Relaxed structures from a DFT study of randomly placed interstitial O atoms in TiAl (P4/mmm); 5.9 per 100 lattice sites

They can include metastable forms, forms that only their symmetry keeps from distorting, and reference structures, such as a clean host or a free molecule. Many lattices were held, and may come from another functional. Learned potentials proposed many of the starting structures, and made any amorphous part.

A periodic cell (102 Al, 12 O and 102 Ti atoms), relaxed in PBEsol with the lattice free:
216
Lattice="0.009 11.2155 -8.2042 -14.0313 -2.8125 -4.0985 -5.6111 8.4098 12.3097" pbc="T T T"
Al -14.002 8.408 -12.249
Ti -12.628 6.998 -10.179
Ti -12.633 9.81 -10.175
Ti -9.857 9.811 -10.163
Ti -7.03 9.802 -10.124
Al -5.606 8.392 -8.412
Al -14.006 2.796 -8.178
Al -14.016 5.598 -8.167
Al -11.219 5.588 -8.151
Al -14.036 8.399 -8.162
Al -14.025 11.203 -8.177
Al -11.223 11.202 -8.157
Al -8.41 11.182 -8.17
Al -2.821 11.199 -8.17
Al -11.215 8.396 -8.146
Al -5.614 11.236 -8.075
Al -8.47 8.394 -8.03
O -5.62 8.406 -6.572
Ti -15.429 12.587 -6.154
Ti -1.385 12.599 -6.158
Ti -12.611 1.386 -6.134
Ti -12.608 4.184 -6.114
Ti -9.804 4.185 -6.11
Ti -7.006 4.206 -6.063
Ti -15.429 7.008 -6.108
Ti -12.624 6.999 -6.111
Ti -9.826 6.989 -6.053
Ti -7.014 6.97 -6.05
Ti -4.18 6.982 -6.104
Ti -15.445 9.809 -6.131
Ti -12.638 9.812 -6.121
Ti -9.838 9.821 -6.051
Ti -4.164 9.801 -6.086
Ti -1.383 9.809 -6.136
Ti -12.614 12.614 -6.136
Ti -9.815 12.608 -6.135
Ti -7.02 12.61 -6.088
Ti -4.194 12.577 -6.117
Ti -7.027 9.832 -6.04
Al -14.014 -0.005 -4.072
Al -11.234 -0.032 -4.084
Al -14.008 2.777 -4.097
Al -11.222 2.768 -4.095
Al -8.433 2.791 -4.072
Al -5.59 2.831 -4.078
Al -14.023 5.593 -4.11
Al -11.229 5.58 -4.085
Al -8.411 5.585 -4.054
Al -5.578 5.632 -4.052
Al -2.776 5.611 -4.064
Al -14.046 8.415 -4.1
Al -11.247 8.41 -4.076
Al -8.388 8.411 -4.076
Al -2.792 8.411 -4.078
Al -16.847 11.225 -4.092
Al -14.053 11.216 -4.1
Al -11.235 11.233 -4.078
Al -5.58 11.204 -4.094
Al -2.779 11.208 -4.083
Al -8.414 11.252 -4.08
Al -14.063 13.981 -4.126
Al -2.789 13.98 -4.14
Al -16.855 13.956 -3.987
Al -5.56 8.414 -3.938
Ti -7.056 1.389 -2.06
Ti -9.85 4.135 -2.053
Ti -15.37 4.222 -2.053
Ti -12.63 4.167 -2.081
Ti -15.441 7.032 -2.088
Ti -12.686 6.97 -2.069
Ti -9.832 6.99 -2.065
Ti -15.478 9.822 -2.051
Ti -12.693 9.813 -2.065
Ti -9.787 9.845 -2.083
Ti -6.98 9.874 -2.058
Ti -4.206 12.631 -2.062
Ti -6.981 12.659 -2.077
Ti -15.384 1.37 -2.029
Ti -12.607 1.381 -2.03
Ti -9.836 1.35 -2.027
Ti -4.165 1.394 -2.044
Ti -7 4.163 -2.031
Ti -4.158 4.194 -2.019
Ti -1.36 4.194 -2.045
Ti -6.983 7.047 -2.012
Ti -4.148 7.034 -1.965
Ti -1.368 7.011 -2.039
Ti -4.181 9.854 -1.997
Ti -15.447 12.589 -1.997
Ti -12.647 12.628 -2.049
Ti -9.784 12.676 -2.044
Ti -15.451 15.355 -1.96
Ti -12.572 15.383 -2.042
Ti -9.787 15.433 -2.018
Ti -4.221 15.382 -1.994
Ti -18.254 15.398 -1.9
Ti -7.038 15.402 -1.938
Al -8.45 5.593 -0.299
Al -11.236 8.4 -0.329
Al -11.218 11.235 -0.303
Al -5.586 5.601 -0.236
Al -11.276 5.554 -0.082
Al -16.797 5.651 -0.077
Al -8.399 8.471 -0.092
Al -8.43 2.744 -0.034
Al -5.612 2.735 -0.042
Al -13.987 2.793 -0.022
Al -11.224 2.779 0.007
Al -2.787 2.794 0.013
Al -14.029 5.602 0.003
Al -2.73 5.596 -0.013
Al -16.849 8.422 0.013
Al -14.072 8.407 -0.036
Al -2.775 8.437 0.006
Al -5.614 8.481 -0.019
Al -16.836 11.204 0.044
Al -14.056 11.197 -0.021
Al -8.378 11.247 -0.044
Al -5.61 11.263 0.009
Al -2.811 11.253 0.001
Al -14.006 13.973 -0.012
Al -11.215 14.043 -0.013
Al -8.409 14.014 0.036
Al -5.603 14.039 0.033
Al -11.189 16.774 -0.016
Al -16.821 14.017 0.058
Al -16.87 16.815 0.143
Al -8.382 16.817 0.064
Al -5.582 16.835 0.171
O -16.901 2.805 1.519
O -8.457 5.611 1.533
O -11.221 8.429 1.5
O -11.219 11.199 1.535
O -5.633 5.603 1.621
O -14.027 16.8 1.674
Ti -4.18 4.125 2.033
Ti -7.072 4.153 2.025
Ti -7.081 7.06 2.03
Ti -4.15 7.063 2.011
Ti -4.197 9.888 2.047
Ti -15.414 4.183 2.075
Ti -12.614 4.183 2.094
Ti -9.869 4.16 2.062
Ti -15.436 7.043 2.086
Ti -12.637 6.999 2.086
Ti -9.866 7.006 2.07
Ti -18.231 9.822 2.082
Ti -15.426 9.833 2.068
Ti -12.632 9.813 2.089
Ti -9.81 9.83 2.075
Ti -7.04 9.874 2.081
Ti -18.22 12.605 2.077
Ti -15.415 12.607 2.079
Ti -12.641 12.612 2.079
Ti -9.789 12.62 2.074
Ti -7.006 12.635 2.087
Ti -4.217 12.652 2.081
Ti -15.447 15.377 2.146
Ti -12.609 15.358 2.147
Ti -9.803 15.39 2.118
Ti -7.005 15.406 2.112
Ti -9.755 18.188 2.124
Ti -4.203 15.407 2.177
Ti -6.997 18.226 2.181
Al -16.849 5.608 3.842
Al -5.644 5.594 3.815
Al -2.793 5.611 3.787
Al -5.598 8.436 3.791
Al -14.021 5.603 3.891
Al -5.608 2.791 4.05
Al -11.222 2.802 4.111
Al -8.414 2.844 4.097
Al -11.179 5.632 4.082
Al -16.832 8.441 4.085
Al -14.005 8.443 4.096
Al -8.473 8.404 4.064
Al -16.821 11.221 4.129
Al -13.999 11.218 4.128
Al -8.439 11.217 4.127
Al -5.614 11.261 4.092
Al -11.209 13.934 4.114
Al -8.373 16.793 4.129
Al -8.444 5.62 4.177
Al -11.221 8.428 4.249
Al -14.021 14.015 4.157
Al -8.408 14.005 4.15
Al -5.613 14.018 4.156
Al -5.604 16.806 4.171
Al -11.213 11.181 4.265
O -5.625 5.603 5.644
O -5.591 8.342 5.616
O -16.842 5.574 5.675
O -14.057 5.594 5.756
Ti -18.267 7.017 6.231
Ti -15.476 7.04 6.195
Ti -12.584 7.017 6.24
Ti -15.438 9.824 6.171
Ti -7.013 9.814 6.156
Ti -4.224 9.845 6.182
Ti -9.8 12.617 6.241
Ti -7 12.607 6.195
Ti -6.994 15.411 6.201
Ti -9.78 6.994 6.259
Ti -7.035 6.999 6.256
Ti -4.238 6.972 6.292
Ti -12.636 9.838 6.273
Ti -9.782 9.821 6.28
Al -11.206 8.412 8.033
Al -14.038 5.59 8.054
Al -14.077 8.414 8.17
Al -8.347 8.41 8.233
Al -8.372 11.206 8.246
Al -5.599 11.183 8.219
Al -5.653 8.398 8.332
O -11.226 8.36 9.864
Ti -7.002 9.809 10.354

A periodic cell (102 Al, 12 O and 102 Ti atoms), relaxed in PBEsol with the lattice free:
216
Lattice="0.0032 8.4265 -12.2514 -14.0447 -2.8142 -4.0837 -5.6148 11.237 8.1703" pbc="T T T"
Ti -12.676 6.962 -14.285
Ti -9.813 6.986 -14.287
Ti -7.037 7.025 -14.272
Al -11.246 5.571 -12.401
Al -11.257 8.407 -12.389
Al -2.815 8.439 -12.413
Al -8.41 8.433 -12.262
Al -14.038 2.815 -12.214
Al -14.033 5.642 -12.208
Al -8.474 5.634 -12.215
Al -14.094 8.428 -12.11
Al -5.673 8.456 -12.125
O -11.239 8.457 -10.553
O -2.797 8.466 -10.579
Ti -12.661 4.171 -10.171
Ti -9.846 4.166 -10.178
Ti -7.071 4.301 -10.194
Ti -1.362 7.029 -10.173
Ti -4.238 7.055 -10.153
Ti -15.43 12.614 -10.175
Ti -15.447 7.048 -10.086
Ti -12.647 7.029 -10.079
Ti -9.821 7.032 -10.12
Ti -7.047 7.076 -10.127
Ti -15.467 9.843 -10.113
Ti -12.672 9.883 -10.092
Ti -9.804 9.879 -10.091
Ti -7.033 9.851 -10.123
Ti -4.237 9.888 -10.135
Ti -1.402 9.876 -10.132
Ti -12.636 12.647 -10.125
Ti -9.831 12.645 -10.122
O -11.237 5.602 -9.735
Al -8.446 2.814 -8.199
Al -5.606 5.673 -8.185
Al -2.783 5.684 -8.156
Al -14.066 2.816 -8.147
Al -11.245 2.776 -8.113
Al -14.084 5.63 -8.098
Al -8.393 5.645 -8.116
Al -16.859 8.439 -8.106
Al -14.028 8.451 -8.101
Al -8.441 8.457 -8.112
Al -5.588 8.467 -8.129
Al -16.847 11.232 -8.118
Al -14.044 11.243 -8.093
Al -11.236 11.241 -8.088
Al -2.804 11.244 -8.124
Al -8.412 11.258 -8.1
Al -5.614 11.262 -8.117
Al -16.845 14.004 -8.147
Al -14.024 13.988 -8.083
Al -11.223 14.035 -8.093
Al -8.416 14.031 -8.113
Al -5.607 14.031 -8.132
Al -2.81 14.039 -8.13
Al -2.791 8.47 -7.986
Al -11.23 5.647 -7.884
Al -11.233 8.491 -7.929
O -5.6 2.837 -6.514
Ti -15.462 15.395 -6.155
Ti -12.672 1.403 -6.144
Ti -9.801 1.382 -6.14
Ti -7.042 1.405 -6.131
Ti -15.493 4.229 -6.136
Ti -12.682 4.231 -6.132
Ti -9.784 4.216 -6.12
Ti -1.403 4.246 -6.095
Ti -7.016 4.275 -6.116
Ti -4.19 4.297 -6.113
Ti -15.462 7.027 -6.084
Ti -12.661 7.047 -6.075
Ti -9.788 7.053 -6.081
Ti -6.997 7.053 -6.104
Ti -4.218 7.055 -6.074
Ti -15.451 9.833 -6.079
Ti -7.006 9.842 -6.09
Ti -18.246 12.636 -6.095
Ti -15.459 12.623 -6.076
Ti -7.003 12.636 -6.073
Ti -4.208 12.644 -6.067
Ti -18.266 15.405 -6.132
Ti -12.627 15.446 -6.052
Ti -6.997 15.422 -6.092
Ti -4.192 15.429 -6.093
Ti -1.407 7.044 -6.048
Ti -12.642 9.855 -6.012
Ti -9.798 9.858 -6.034
Ti -4.21 9.859 -6.033
Ti -12.637 12.638 -6.024
Ti -9.806 12.645 -6.029
Ti -9.8 15.429 -6.028
Al -14.051 0.016 -4.377
Al -11.227 -0.033 -4.365
Al -11.244 2.814 -4.38
Al -14.095 2.836 -4.155
Al -11.227 14.047 -4.181
Al -8.433 0.033 -4.125
Al -8.383 2.811 -4.123
Al -0.003 2.808 -4.07
Al -2.829 2.855 -4.11
Al -14.05 5.601 -4.084
Al -11.228 5.641 -4.121
Al -8.418 5.626 -4.071
Al -5.623 5.628 -4.071
Al -2.836 5.647 -4.071
Al -16.85 8.414 -4.058
Al -14.051 8.42 -4.06
Al -11.21 8.416 -4.061
Al -14.088 14.044 -4.054
Al -8.396 16.841 -4.086
Al -5.594 16.838 -4.072
Al -11.249 16.918 -4.06
Al -5.625 2.874 -3.981
Al -8.403 8.429 -4.039
Al -5.623 8.438 -4.043
Al -2.828 8.446 -4.042
Al -16.854 11.229 -4.05
Al -14.063 11.232 -4.045
Al -11.214 11.21 -4.037
Al -8.391 11.225 -4.019
Al -5.611 11.243 -4.03
Al -16.865 14.038 -4.039
Al -8.362 14.038 -4.038
Al -5.595 14.043 -4.044
O -14.038 0.027 -2.553
O -5.598 0.013 -2.564
O -11.277 0.017 -2.503
O -11.283 2.764 -2.549
O -11.232 14.065 -2.276
Ti -1.468 4.253 -2.051
Ti -15.435 6.986 -2.081
Ti -12.621 6.999 -2.08
Ti -15.454 9.814 -2.052
Ti -12.634 9.796 -2.079
Ti -15.504 1.432 -2
Ti -9.814 1.422 -1.993
Ti -7.045 1.428 -1.985
Ti -1.385 1.431 -2.02
Ti -4.264 1.462 -1.977
Ti -15.44 4.194 -2.014
Ti -12.662 4.241 -2.029
Ti -9.836 4.218 -2.046
Ti -7.042 4.219 -1.993
Ti -4.249 4.258 -1.997
Ti -9.824 6.996 -2.023
Ti -7.017 6.998 -2.024
Ti -4.228 7.022 -2.013
Ti -18.226 9.82 -2.011
Ti -9.815 9.779 -1.984
Ti -6.988 9.804 -1.971
Ti -4.206 9.829 -2.021
Ti -18.264 12.622 -1.994
Ti -15.477 12.615 -2.003
Ti -12.696 12.596 -2.019
Ti -9.77 12.595 -1.985
Ti -6.966 12.649 -1.967
Ti -4.196 12.648 -2.001
Ti -9.762 15.528 -2.021
Ti -6.976 15.479 -2.014
Ti -12.692 1.427 -1.919
Al -8.381 11.203 -0.156
Al -11.225 14.07 -0.176
Al -2.851 2.856 -0.051
Al -14.03 8.388 -0.133
Al -14.045 2.804 0.032
Al -8.467 2.811 0.026
Al -5.644 2.81 0.027
Al -16.827 5.581 0.016
Al -14.033 5.616 0.025
Al -11.232 5.578 0.007
Al -8.432 5.589 0.019
Al -5.633 5.615 0.031
Al -2.821 5.63 0.016
Al -16.802 8.377 0.008
Al -11.25 8.384 0.014
Al -8.408 8.355 0.003
Al -5.597 8.403 0.028
Al -2.81 8.419 0.019
Al -16.85 11.202 0.019
Al -14.043 11.181 0
Al -11.256 11.194 -0.044
Al -5.555 11.226 0.016
Al -8.377 14.104 -0.036
Al -5.589 14.062 0.033
Al -11.242 2.853 0.124
O -8.404 11.232 1.721
Ti -18.233 6.965 2.025
Ti -18.24 9.762 2.039
Ti -15.443 9.784 2.012
Ti -12.628 9.811 2.028
Ti -7.033 4.209 2.072
Ti -4.227 4.223 2.064
Ti -15.445 6.95 2.072
Ti -12.601 6.963 2.057
Ti -9.819 6.958 2.051
Ti -7.019 6.981 2.074
Ti -4.202 7.004 2.062
Ti -9.832 9.73 2.059
Ti -6.958 9.758 2.058
Ti -4.174 9.809 2.08
Ti -9.804 12.691 2.115
Ti -6.948 12.697 2.067
O -14.024 8.377 2.521
Al -11.234 11.231 3.784
Al -8.387 11.205 3.931
Al -16.885 8.361 4.087
Al -11.187 8.356 4.112
Al -8.416 8.37 4.079
Al -5.595 8.386 4.095
Al -5.578 11.211 4.058
Al -14.022 8.39 4.347
O -8.462 11.224 5.794
Ti -9.873 9.774 6.198
Ti -6.976 9.769 6.154
Al -5.598 11.197 8.096

A periodic cell (102 Al, 12 O and 102 Ti atoms), relaxed in PBEsol with the lattice free:
216
Lattice="11.2049 8.4041 -4.1054 -5.6132 11.2198 8.2111 8.4151 -2.8127 12.324" pbc="T T T"
Ti 9.793 6.998 -2.134
Ti 9.815 9.793 -2.045
Al 5.634 5.644 -0.156
Al 8.381 5.604 -0.148
Al 2.808 2.803 -0.025
Al 8.376 8.365 -0.023
Al 11.199 8.389 -0.029
Al 8.39 11.185 -0.019
Al 8.393 14 -0.002
Al 5.614 8.385 0.134
Ti 1.414 1.421 2.038
Ti 4.22 1.425 2.044
Ti 1.392 4.186 2.013
Ti 4.184 4.178 1.967
Ti 7.008 4.183 1.998
Ti 9.836 4.19 2.038
Ti 1.408 6.992 1.99
Ti 9.831 7.01 2.043
Ti 9.801 9.788 1.976
Ti 12.618 9.792 2.001
Ti 6.997 12.588 2.036
Ti 9.786 12.58 1.963
Ti 6.98 15.389 2.042
Ti 4.195 7.011 2.069
Ti 7.016 7.009 2.072
Ti 12.596 7.026 2.065
Ti 4.218 9.821 2.108
Ti 7.017 9.816 2.09
O 5.609 5.576 2.562
O 8.403 5.583 2.559
Al 2.806 0.03 4.047
Al 2.746 5.59 3.996
Al 11.193 11.19 3.965
Al 0.008 2.788 4.078
Al 2.815 2.823 4.092
Al 5.602 2.763 4.136
Al 8.402 2.755 4.141
Al 0.008 5.607 4.092
Al 11.277 5.609 4.139
Al -0.004 8.406 4.099
Al 2.783 8.399 4.101
Al 5.614 8.445 4.132
Al 8.425 8.445 4.127
Al 11.208 8.429 4.107
Al 13.994 8.374 4.126
Al 2.807 11.227 4.099
Al 5.61 11.235 4.094
Al 8.436 11.21 4.098
Al 2.807 13.997 4.081
Al 5.596 14 4.084
Al 8.391 13.967 4.068
Al 5.572 16.798 4.066
Al 14.011 5.601 4.289
Al 5.567 5.583 4.395
Al 8.421 5.606 4.382
O 8.406 16.821 5.756
Ti 1.381 4.172 6.099
Ti 7 4.163 6.13
Ti 9.822 4.19 6.113
Ti 1.386 7.007 6.123
Ti 4.176 7.042 6.084
Ti 7.006 7.05 6.105
Ti 9.84 7.029 6.11
Ti 4.213 9.851 6.093
Ti 7.013 9.855 6.121
Ti -1.392 12.635 6.126
Ti 1.408 12.63 6.13
Ti 6.98 12.598 6.138
Ti 1.397 15.404 6.059
Ti 4.183 15.406 6.08
Ti 6.938 18.26 6.143
Ti 4.211 -1.374 6.227
Ti 4.177 1.371 6.161
Ti 6.965 1.418 6.184
Ti 4.189 4.137 6.158
Ti 12.583 4.181 6.241
Ti -1.412 6.969 6.165
Ti 12.592 7.023 6.236
Ti 15.427 7.031 6.231
Ti -1.412 9.846 6.153
Ti 1.429 9.834 6.156
Ti 9.78 9.786 6.188
Ti 12.611 9.78 6.164
Ti 4.204 12.62 6.167
Ti 9.759 12.587 6.173
Ti 6.946 15.365 6.169
Ti 9.819 15.365 6.179
O 2.801 5.59 6.638
O 11.197 11.195 6.639
Al 0.016 8.415 7.916
Al 14.011 5.601 7.982
Al -2.818 8.395 7.982
Al 8.385 16.822 8.015
Al 8.409 5.617 8.076
Al 5.596 8.42 8.077
Al 14.002 2.748 8.179
Al 5.592 2.795 8.227
Al 11.193 2.792 8.229
Al -0.055 5.524 8.21
Al 11.14 5.599 8.209
Al 16.854 5.609 8.183
Al 8.393 8.395 8.234
Al 14.012 8.447 8.209
Al 16.831 8.407 8.228
Al 2.868 8.457 8.212
Al 2.804 11.23 8.194
Al 5.604 11.202 8.214
Al -2.786 11.251 8.182
Al -0.001 11.265 8.152
Al 5.59 14.019 8.2
Al 8.383 13.981 8.178
Al 0.001 14.052 8.181
Al 2.794 14.059 8.189
Al 5.531 16.817 8.158
Al 5.562 0.003 8.267
Al 2.764 2.744 8.253
Al 8.4 2.869 8.269
Al 5.661 5.624 8.252
Al 11.201 8.372 8.267
Al 8.36 11.212 8.252
Al 14.04 11.205 8.254
Al 11.188 14.055 8.25
Al 8.414 -0.016 8.481
Al 2.799 5.612 8.466
Al 11.199 11.207 8.475
O -0.018 8.406 9.737
O 14.013 5.611 9.812
O 8.396 16.823 9.842
Ti 6.984 1.409 10.246
Ti 12.624 1.383 10.247
Ti 1.398 4.19 10.242
Ti 4.216 4.173 10.227
Ti 12.585 4.184 10.218
Ti 15.438 4.183 10.164
Ti 7.031 7.02 10.217
Ti 9.792 9.795 10.25
Ti 1.402 9.856 10.243
Ti 1.385 12.644 10.212
Ti 4.196 12.639 10.193
Ti 7.007 -1.408 10.286
Ti 4.199 1.407 10.288
Ti 9.817 1.41 10.25
Ti 6.979 4.178 10.296
Ti 9.81 4.197 10.305
Ti 1.398 6.987 10.314
Ti 4.22 6.99 10.275
Ti 9.831 7.016 10.291
Ti 12.605 7.018 10.281
Ti 15.443 7.023 10.259
Ti 4.221 9.843 10.259
Ti 12.622 9.798 10.274
Ti 15.421 9.803 10.28
Ti -1.376 9.874 10.279
Ti 7.029 9.868 10.278
Ti 6.985 12.632 10.296
Ti 9.776 12.626 10.256
Ti 12.614 12.606 10.267
Ti 6.982 15.399 10.286
Ti 9.79 15.401 10.359
O 5.656 8.415 10.744
O 8.384 5.618 10.76
Al 2.749 8.431 12.112
Al 2.798 11.263 12.16
Al 8.426 -2.799 12.312
Al 8.414 -0.009 12.316
Al 5.605 2.784 12.341
Al 11.244 2.799 12.314
Al 2.797 5.554 12.295
Al 11.283 5.601 12.345
Al 11.226 8.401 12.328
Al 14.023 8.363 12.316
Al 0.024 11.206 12.32
Al 8.409 11.221 12.333
Al 11.201 11.2 12.322
Al 13.998 11.184 12.325
Al 5.589 14.03 12.324
Al 8.39 14.039 12.344
Al 11.195 13.98 12.344
Al 14.002 14.001 12.341
Al 11.198 16.811 12.341
Al 8.4 2.748 12.35
Al 5.567 5.549 12.394
Al -0.021 8.423 12.387
Al 8.457 8.445 12.403
Al 5.572 11.268 12.369
Al 8.413 5.602 12.587
Al 5.665 8.397 12.57
O 2.762 8.39 13.974
Ti 7.014 1.373 14.408
Ti 4.191 4.175 14.425
Ti 6.995 4.16 14.361
Ti 4.192 6.941 14.38
Ti 1.371 6.958 14.438
Ti 7.02 6.993 14.376
Ti 9.853 7.011 14.365
Ti 1.382 9.823 14.436
Ti 4.189 9.826 14.351
Ti 7.024 9.838 14.383
Ti 9.833 9.81 14.395
Ti 12.619 9.791 14.353
Ti 6.996 12.624 14.37
Ti 9.795 12.586 14.388
Ti 12.598 12.581 14.385
Ti 4.206 12.66 14.391
Ti 9.819 15.39 14.43
Ti 12.604 15.386 14.422
O 2.794 11.242 14.851
Al 5.609 5.592 16.433
Al 5.574 8.408 16.406
Al 8.42 8.4 16.416
Al 5.631 11.214 16.448
Al 8.409 11.198 16.412
Al 11.207 13.987 16.398
Al 2.8 8.363 16.612
Ti 4.203 6.997 18.539
Ti 4.232 9.81 18.499
